Cu4CaP2 (space group P2_1/c) by r²SCAN -> formation energy from the elements -0.48 eV per atom
Sb2Se (space group P-3m1) by optB86b-vdW -> formation energy from the elements -0.14 eV per atom